crystal	symmetry	system	method	remark	result
Co1 Cu1 Mo3 Nb3	R3	-	SOGGA	-	density of states N(E) averaged over approximately E_F ± 0.4 eV 1.111 states/eV per atom; near-E_F spin polarization 4.16 %; maximum site-projected spin moment 0.839 Bohr magnetons
Fr1 Li1 Mg1 Te2	I-4m2	Mg_Li^{×}, supercell of 25 atoms	HSE	-	theoretical widest DOS gap near the Fermi level E_F 3.063 eV; theoretical electronic gap between occupied and empty levels 0.000 eV
As1 Ge3 La1 Rh6	P-6m2	Bi_Ge, on 1 of 9 sublattice sites	rev-vdW-DF2	-	density of states N(E) averaged over approximately E_F ± 0.4 eV 0.427 states/eV per atom
TiIrCoSi	F-43m	Ge substituting for Si, 1 in 8	r²SCAN	not the ground state	substitution energy 0.75 eV
ordered PdIn0.5Ga0.5	P4/mmm	(110) face, film thickness 6.5 Å	r²SCAN	-	γ_surf 0.97 J/m^2
Sc3InN4	I4/mmm	Sn substituting for In, 1 in 4	r²SCAN	-	theoretical widest DOS gap near the Fermi level E_F 1.069 eV; theoretical electronic gap between occupied and empty levels 0.000 eV
Ge7 Si6 Sn1	Cm	Sb_Ge (site 7 of 7), on 1 of 21 sublattice sites	HSE	doubtful	substitution energy 1.21 eV
Hg2Zn4S5Se	P3m1	neutral S-on-Hg antisite (site 1 of 2), 36-atom cell, from the pure elements	HSE	doubtful: it includes the strain energy of another functional's geometry	E_form 2.22 eV